{"formula": "O diffusion along the coincidence interface of Cu(111) with Si-terminated 3C-SiC(111)", "case": "13:9 lattice match, 13.9° rotation, strains of -1.4% and -1.4% in SiC", "xc": "RPBE", "remark": "the same calculation in r2SCAN missed its lab check; an idealized interface", "O_i migration barrier, [-101] direction [eV]": 1.84, "O_i migration barrier, [1-21] direction [eV]": 1.84}
{"formula": "O diffusion along the Σ9 (114)[1-10] symmetric tilt grain boundary in fcc Au", "xc": "PBEsol", "remark": "the same calculation in r2SCAN missed its lab check", "O_i migration barrier, [1-10] direction [eV]": 0.24, "O_i migration barrier, [22-1] direction [eV]": 0.78}
{"formula": "volume diffusion of oxygen in molybdenum", "xc": "r2SCAN", "remark": "this method missed its lab check; the path in the bulk is nearly flat, and its top is unsure", "interstitial O hop barrier [eV]": 0.02}
{"formula": "grain boundary diffusion of O along the Σ5 (210)[001] symmetric tilt grain boundary in fcc Ir", "xc": "RPBE", "remark": "the same calculation in r2SCAN missed its lab check", "O_i migration barrier, [001] direction [eV]": 1.02, "O_i migration barrier, [1-20] direction [eV]": 1.02}